{"compound": "Co3Ir", "space_group": "P-6m2", "method": "r2SCAN", "average Bader charge of Co [e]": 0.13, "average Bader charge of Ir [e]": -0.40}